Computed values

With r²SCAN, we obtain for Ba$_{3}$Th$_{2}$NpN$_{6}$ (space group No. 12) a calculated E$_{g}$ (with SOC) of 0.00 eV.
Calculations on Y$_{2}$RhPt$_{3}$Si$_{4}$ (space group No. 115) with r²SCAN yield a calculated E$_{g}$ (with SOC) of 0.00 eV.
With r²SCAN, we obtain for IrPtB (space group No. 11) a calculated E$_{g}$ (with SOC) of 0.00 eV.
Calculations on Hf$_{2}$ZrTi$_{3}$N$_{6}$ (space group No. 12) with r²SCAN yield a calculated E$_{g}$ (with SOC) of 0.00 eV.
Calculations on UCTe (space group P4/nmm) with HSE yield a calculated E$_{g}$ (with SOC) of 0.00 eV.
With r²SCAN, we obtain for Pt3Ag (space group R-3m) a calculated E$_{g}$ (with SOC) of 0.00 eV.
With r²SCAN, we obtain for Ca$_{2}$SbO$_{2}$Se$_{2}$ (space group No. 12) a calculated E$_{g}$ (with SOC) of 0.00 eV.
With r²SCAN, we obtain for Mo$_{6}$PtGa (space group No. 200) a calculated E$_{g}$ (with SOC) of 0.00 eV.
With r²SCAN, we obtain for Hg3SnH4 (space group P-1) a calculated E$_{g}$ (with SOC) of 0.00 eV.
With r²SCAN, we obtain for BaLaPt$_{10}$ (space group No. 47) a calculated E$_{g}$ (with SOC) of 0.00 eV.
With r2SCAN+rVV10, we obtain for KSn$_{2}$P$_{2}$ (space group No. 166) a calculated E$_{g}$ (with SOC) of 0.00 eV.
Calculations on NiRhIr (space group No. 107) with r²SCAN yield a calculated E$_{g}$ (with SOC) of 0.00 eV.
Calculations on Cs$_{4}$KTl$_{3}$Br$_{8}$ (space group No. 166) with HSE yield a calculated E$_{g}$ (with SOC) of 4.02 eV.
Calculations on Sb$_{8}$Te$_{9}$ (space group No. 166) with HSE yield a calculated E$_{g}$ (with SOC) of 0.00 eV.
With r²SCAN, we obtain for Cu$_{2}$TiSn (space group No. 123) a calculated E$_{g}$ (with SOC) of 0.00 eV.
Calculations on Y$_{2}$Pt$_{4}$Ga$_{3}$Si (space group No. 115) with r²SCAN yield a calculated E$_{g}$ (with SOC) of 0.00 eV.
With r²SCAN, we obtain for HfPd$_{2}$Au$_{2}$ (space group No. 12) a calculated E$_{g}$ (with SOC) of 0.00 eV.
With r²SCAN, we obtain for La$_{4}$RhIr$_{2}$ (space group No. 12) a calculated E$_{g}$ (with SOC) of 0.00 eV.
With r²SCAN, we obtain for MgHfZr6 (space group P4/mmm) a calculated E$_{g}$ (with SOC) of 0.00 eV.
Calculations on Sr$_{2}$AgAuP$_{2}$ (space group No. 187) with r²SCAN yield a calculated E$_{g}$ (with SOC) of 0.00 eV.
Calculations on BaIrP (space group No. 64) with HSE yield a calculated E$_{g}$ (with SOC) of 0.00 eV.
With r²SCAN, we obtain for Cu2Au5Zn2 (space group C2/m) a calculated E$_{g}$ (with SOC) of 0.00 eV.
With r²SCAN, we obtain for La$_{2}$Ir$_{5}$B$_{4}$ (space group No. 69) a calculated E$_{g}$ (with SOC) of 0.00 eV.
With r²SCAN, we obtain for Y2Ni2Pt5Ga (space group P4/mbm) a calculated E$_{g}$ (with SOC) of 0.00 eV.
Calculations on Ca$_{5}$Bi$_{2}$As$_{2}$ (space group No. 64) with HSE yield a calculated E$_{g}$ (with SOC) of 0.00 eV.
Calculations on Y$_{2}$PtSi$_{2}$ (space group No. 127) with r²SCAN yield a calculated E$_{g}$ (with SOC) of 0.00 eV.
With HSE, we obtain for YPt$_{3}$P (space group No. 99) a calculated E$_{g}$ (with SOC) of 0.00 eV.
With r²SCAN, we obtain for Y$_{5}$PtAg$_{2}$ (space group No. 55) a calculated E$_{g}$ (with SOC) of 0.00 eV.
With r²SCAN, we obtain for Ta$_{2}$Ru$_{3}$ (space group No. 139) a calculated E$_{g}$ (with SOC) of 0.00 eV.
With r²SCAN, we obtain for Sc4TiTa3N8 (space group R-3m) a calculated E$_{g}$ (with SOC) of 0.00 eV.
With r²SCAN, we obtain for Zr$_{3}$NiIr$_{2}$Zn$_{2}$Ga (space group No. 38) a calculated E$_{g}$ (with SOC) of 0.00 eV.
Calculations on HfZr2Ni4As4 (space group Pm) with r²SCAN yield a calculated E$_{g}$ (with SOC) of 0.00 eV.